Simulation summary

According to r2SCAN+rVV10, the reaction Si-H* + MoO2Cl2 → Si-(MoO2Cl2·H)* on Si(110), with one H on each top Si atom (1.25 nm² cell) (remark: not checked against measurements) has a reaction energy before product desorption, relative to the separated reactants of -0.55 eV. At the LAK on r2SCAN geometries level, an H atom (neighbours Zn at 1.76 Å (which has 4 O); nearest O at 2.40 and 2.43 Å) with the most spin in its sphere at interstitial H (charge 0; as H on metal; nearest metals Zn at 1.8 Å, Zn at 2.4 Å, Ga at 2.4 Å, In at 2.5 Å and In at 2.9 Å) in InGaZnO₄ in the amorphous phase (remark: a learned potential made the glass; this form is never the stable one in HSE06) shows a s-orbital spin population in the atom's PAW sphere of 0.237 electrons. At the ωB97X-D3(BJ) level, gaseous nPrCHO (name: butanal) shows a Hirshfeld charge summed over the atoms of the CH₃ moiety of 0.01 e, an algebraically smallest Hirshfeld charge of an individual CH₂ moiety of 0.02 e, a most positive stockholder (Hirshfeld) charge on a single CH₂ moiety of 0.04 e, a Hirshfeld charge summed over the atoms of the CH moiety of 0.18 e and a Hirshfeld charge of the oxygen atom of -0.25 e. At the RPBE//rev-vdW-DF2 level, the surface reaction between Al(CH₃)₃Cl* and WOCl₃* giving Al(CH₃)₂Cl* and WO(CH₃)Cl₃* on tungsten (110) (remark: a bond is so stretched that an adsorbate may be little more than its pieces; the barrier may be far too high, as the path may not begin at the reactant's lowest pose; only an estimate, as no saddle converged; further bonds break past the saddle) shows an activation energy Ea (reference: reactants adsorbed separately) of 2.98 eV. According to r2SCAN+rVV10, tetrakis(dimethylamido)hafnium adsorbed on a full inhibitor layer of ethanol (bound by EtOH → C2H5O* + ½ H2; 6.7 per nm²) on bare TiN(100) (1.78 nm² cell) (remark: not checked against measurements) has an adsorption energy for molecular (undissociated) adsorption, negative if favorable of -0.57 eV. According to transition-state theory on optB88-vdW//r2SCAN+rVV10 (no better than guessing on published processes), the initial uptake of (cyclopentadienyl)tris(dimethylamido)hafnium after the inhibitor methanethiol (100 Pa; a full layer wherever it stays) on bare Cu(111) versus amorphous SiO2 with 4.1 OH per nm² (precursor at 10 Pa) (remark: r2SCAN+rVV10 missed its lab check on sticking probabilities; first steps on ideal surfaces, not a film's selectivity; one patch of a glass that a learned potential made; the slab has a lower form; this approach missed its lab check on selectivity) has a log10 of the Cu(111)/SiO₂ uptake rate ratio at 150 °C of -21.5. At the PBE0-D3(BJ)//ωB97X-D3(BJ) level, the gas-phase reaction Si(OCH3)3(CH2CH2CH3) + B(OH)(OSiH3)2 → Si(OCH3)2(CH2CH2CH3)(OB(OSiH3)2) + CH3OH (second reactant: a molecular model of boron's hydroxyl; surface modeled: silica) (remark: not checked against measurements) shows an enthalpy of the singlet transition state relative to the separated reactants at 298 K of 78.9 kJ mol⁻¹. According to r2SCAN, interstitial H in amorphous Ga-Zn oxide (Ga:Zn = 5:1) (174-atom sample no. 2, Fermi level at the conduction band minimum, against ½H2) (remark: a learned potential made the glass; not checked against measurements) has a lowest defect formation energy over all sites, charge state +1 of -0.28 eV and a minimum formation energy across sites in the -1 charge state, excluding non-hydride configurations at -1 of 0.40 eV. According to r2SCAN+rVV10, methoxo(methyl)bis(methylcyclopentadienyl)hafnium adsorbed on amorphous Ta₂O₅ with 4.7 OH/nm² (in-plane cell area 1.27 nm²) (remark: not checked against measurements; one patch of a glass that a learned potential made; the adsorbed molecule has a nearly broken bond; the slab has a lower form) has an adsorption energy for molecular (undissociated) adsorption, negative if favorable of -1.95 eV. At the ωB97M-V//ωB97X-D3(BJ) level, gaseous InCl(OiPr)⁺ (cation of: chloro(isopropoxo)indium) (remark: the ion is at best metastable) shows a ground-state multiplicity of 1. At the ωB97M-V//ωB97X-D3(BJ) level, formation of the Si₂H₅⁻ fragment ion from gas-phase Si₂H₅(NiPr₂)⁻ by neutral loss of NiPr₂ (parent molecule: (diisopropylamino)disilane) (remark: not checked against measurements; the ion is at best metastable) shows a D(0 K) of 1.14 eV. At the TASK on r2SCAN geometries level, SnO₂ (space group P42/mnm) with 2.08% of the Sn atoms replaced by Si (5.7×10²⁰ cm⁻³) (periodic dopants in the neutral charge state, lattice vectors of the r2SCAN-relaxed undoped host, spin-orbit effects omitted) (remark: the same calculation in HSE06 missed its lab check) shows a calculated energy gap change due to doping, between the band edges of host character of -0.131 eV. According to ωB97M-V//r2SCAN+rVV10, the reaction O-H* + BuCN → O-(BuCN·H)* (BuCN = pentanenitrile) on methyl-terminated amorphous SiO₂ with residual OH (2.8 Si-CH₃ and 1.4 OH per nm²), a model of SiOCH (in-plane cell area 1.45 nm²) (remark: not checked against measurements; one patch of a glass that a learned potential made; the slab may have a lower form) has an adsorbed-product state energy with respect to the isolated reactants (with annealing of the surface) of -0.66 eV. At the PBEsol on HSE06 geometries level, the Nᵢ–Nᵢ center in monoclinic hafnium(IV) oxide (P2₁/c) (charge -1, spin 1/2, about Ci symmetry, nucleus: O with 4 Hf at 2.15 to 2.26 Å, 4.54 Å from the atom with the most spin, mean of 2 alike) shows a ¹⁷O A_iso of -3.03 MHz, an anisotropic part b of the ¹⁷O hyperfine interaction (A∥ = a_iso + 2b) of -0.62 MHz, an e²qQ/h for ¹⁷O of -0.77 MHz and a net unpaired spin inside the atomic Voronoi polyhedron of 0.004 electrons. According to RPBE on r2SCAN geometries, interstitial Mo in amorphous Ta₅₀C₂₅N₂₅ (relaxation started from the biggest holes in the network, averaged over sites) (remark: the same calculation in r2SCAN missed its lab check; a learned potential made the glass; the glass settled further at some sites; single hops understate the barrier to diffusion) has an energy barrier of the most facile single hop of 2.19 eV and a solution energy at the transition state of the lowest-barrier hop (bulk Mo reference) of 2.50 eV. According to r2SCAN+rVV10//rev-vdW-DF2, the reaction CH3CH2CH3* → CH3CHCH3* + H* on Mo/Si-terminated tetragonal MoSi2(110) (remark: the same calculation in rev-vdW-DF2 missed its lab check) has an ETS − EIS, with the adsorbed reactant as initial state of 1.07 eV and an energy of the activated complex relative to the reactant in the gas phase of 0.55 eV.